Calculated properties

Fr4SeCl2 (space group Cmmm) by r2SCAN => cell volume per atom 54 Å3/atom